Calculated properties

When monoclinic SrTa₂Sb₂O₁₁ (Cm) is calculated with HSE06, the mean distance d_avg of the 4 nearest atoms from the Sb site is 1.878 Å.